First-principles data

When an O atom (bonded to 2 In and 1 Ga; 2.37 Å from the defect) at interstitial H (charge -1; as H on metal; nearest metals Ga at 1.6 Å, Ga at 2.3 Å, In at 2.5 Å, Ga at 3.0 Å and Ga at 3.2 Å) in a-InGaZnO4 cooled at a rate of 270 × 10¹² K/s is calculated with r2SCAN (remark: such values missed their lab check; a learned potential made the glass; usually not the lowest form at this charge), the ¹⁷O quadrupolar coupling constant C_Q is 4.95 MHz and the quadrupolar asymmetry parameter ηQ is 0.76.